1. orthorhombic NaPbAt₃ (Imm2, orthorhombic): r²SCAN+rVV10 modulus of elasticity in shear 8 GPa, elastic modulus (E) 21 GPa
2. MgCu2 (P63/mmc): r²SCAN modulus of elasticity in shear 42 GPa, elastic modulus (E) 110 GPa [measured: MgCu2 (Fd-3m): shear modulus = 36 GPa (Voigt average from measured stiffnesses)]
3. CaNb2O6 (C2/m): r²SCAN modulus of elasticity in shear 52 GPa, elastic modulus (E) 133 GPa
4. defect chalcopyrite ZnGa₂Se₄ (I4̄, tetragonal): r²SCAN+rVV10 modulus of elasticity in shear 29 GPa, elastic modulus (E) 72 GPa
5. Pt2MoO4 (R-3m): r²SCAN modulus of elasticity in shear 44 GPa, elastic modulus (E) 116 GPa
6. tetragonal BeZn₂GeP₂Se₂ (P4̄m2, tetragonal): r²SCAN modulus of elasticity in shear 47 GPa, elastic modulus (E) 117 GPa
7. Ba2InPaS6 (P21/c): r²SCAN modulus of elasticity in shear 25 GPa, elastic modulus (E) 68 GPa
8. tetragonal LaAlN₂ (I4̄2d, tetragonal): r²SCAN modulus of elasticity in shear 59.9 GPa, elastic modulus (E) 157 GPa
9. orthorhombic MnNi₂Ge₃ (Pnma, orthorhombic): r²SCAN modulus of elasticity in shear 58 GPa, elastic modulus (E) 149 GPa
10. orthorhombic CsKAl₂O₄ (Pbca, orthorhombic): r²SCAN+rVV10 modulus of elasticity in shear 43 GPa, elastic modulus (E) 109 GPa
11. orthorhombic V₂WO₈ (P2₁2₁2₁, orthorhombic): r²SCAN+U modulus of elasticity in shear 44 GPa, elastic modulus (E) 96 GPa
12. monoclinic CdSiO₃ (C2/c, monoclinic): r²SCAN modulus of elasticity in shear 38 GPa, elastic modulus (E) 100 GPa
13. tetragonal ordered In₀.₈Ga₀.₂ (I4/m, tetragonal): r²SCAN+rVV10 modulus of elasticity in shear 4 GPa, elastic modulus (E) 13 GPa
14. rhombohedral Li₃Ca₂N₂ (R3̄m, rhombohedral): r²SCAN modulus of elasticity in shear 16 GPa, elastic modulus (E) 43 GPa
15. rhombohedral Tl₃AsS₃ (R3m, rhombohedral): r²SCAN+rVV10 modulus of elasticity in shear 10 GPa, elastic modulus (E) 26 GPa
16. tetragonal MgIrH₂ (P4/mmm, tetragonal): PBEsol modulus of elasticity in shear 64 GPa, elastic modulus (E) 168 GPa
17. rhombohedral Li₂Y₆N₇ (R3̄m, rhombohedral): PBEsol modulus of elasticity in shear 93 GPa, elastic modulus (E) 231 GPa
18. tetragonal Ta₅SiSb₂ (I4/mcm, tetragonal): r²SCAN+rVV10 modulus of elasticity in shear 98 GPa, elastic modulus (E) 254 GPa
19. cubic CsVN₂ (Fd3̄m, cubic): r²SCAN modulus of elasticity in shear 50 GPa, elastic modulus (E) 132 GPa
20. monoclinic MgSb₂ (P2₁/c, monoclinic): r²SCAN+rVV10 modulus of elasticity in shear 13 GPa, elastic modulus (E) 34 GPa
21. tetragonal TaBeB (I4₁md, tetragonal): r²SCAN modulus of elasticity in shear 237 GPa, elastic modulus (E) 544 GPa
22. Pt2IrTeSe5 (Cm): r²SCAN modulus of elasticity in shear 32 GPa, elastic modulus (E) 80 GPa
23. hexagonal KNbSe₂ (P6̄m2, hexagonal): r²SCAN+rVV10 modulus of elasticity in shear 40 GPa, elastic modulus (E) 100 GPa
24. orthorhombic LaCuO₃ (Pnma, orthorhombic): r²SCAN+U modulus of elasticity in shear 44.8 GPa, elastic modulus (E) 116 GPa
25. hexagonal CrN (P6̄m2, hexagonal): r²SCAN modulus of elasticity in shear 193 GPa, elastic modulus (E) 452 GPa [measured: CrN (B1-NaCl, Fm-3m): Young's modulus = 400 GPa]
26. monoclinic CuNi₂O₃ (C2/m, monoclinic): r²SCAN+U+rVV10 modulus of elasticity in shear 83 GPa, elastic modulus (E) 218 GPa
27. kappa-Al₂O₃: r²SCAN modulus of elasticity in shear 117 GPa, elastic modulus (E) 298 GPa [measured: Al2O3 (R-3c): shear modulus = 162 GPa (isotropic average); Al2O3 (corundum, R-3c): Young's modulus = 380 GPa (synthetic)]
28. cubic Tl₂TeCl₆ (Fm3̄m, cubic): r²SCAN+rVV10 modulus of elasticity in shear 10 GPa, elastic modulus (E) 27 GPa
29. rhombohedral KYHf₃CN₄ (R3m, rhombohedral): r²SCAN modulus of elasticity in shear 98 GPa, elastic modulus (E) 243 GPa
30. rhombohedral Lu₂Sc₆MgIr₉ (R3̄, rhombohedral): r²SCAN modulus of elasticity in shear 82 GPa, elastic modulus (E) 213 GPa
31. tetragonal BaPtH₃ (I4/mmm, tetragonal): r²SCAN+rVV10 modulus of elasticity in shear 22.5 GPa, elastic modulus (E) 59 GPa
32. cubic MgIrBi (F4̄3m, cubic): r²SCAN+rVV10 modulus of elasticity in shear 32 GPa, elastic modulus (E) 86 GPa